AlGaPBi (No. 9) by B3LYP (remark: doubtful: it includes the strain energy of another functional's geometry) -> formation energy referenced to the I-42d phases of Al<sub>2</sub>PBi and Ga<sub>2</sub>PBi 1.850 meV per atom
Sc2CoAg (P4/mmm), at 3 GPa by r²SCAN -> average volume per atom 17.2 Å3/atom
AgTaCl6 (R-3), -0.75% biaxial strain in the (0001) plane by HSE06 -> unit-cell edge length a 6.454 Å, lattice constant c 17.67 Å, theoretical density 3.919 g/cm³, mean nearest-neighbour (NN) spacing 2.409 Å, shortest center-to-vertex distance in the Cl coordination polyhedron 2.354 Å, longest Cl bond length in the first coordination shell 2.354 Å
LiMnBr<sub>4</sub> (No. 82) by DD-RSH-CAM -> calculated E<sub>g</sub> 2.52 eV
Ga<sub>2</sub>Al<sub>2</sub>BAs<sub>5</sub> (No. 160), +1% (10-10) biaxial strain by r²SCAN50 -> average volume per atom 20.8 Å3/atom
AuZn<sub>2</sub>Al<sub>6</sub> (No. 189) by r²SCAN -> electron-phonon resistivity at 300 K 15.1 μΩ-cm
ZnInAlSe<sub>4</sub> (No. 82) by PBEsol -> static dielectric constant ε<sub>0</sub> 10.4
Ta4Pd (Fmmm) by HISS -> lowest Γ-point phonon frequency excluding acoustic modes (imaginary reported as negative) 30.70 1/cm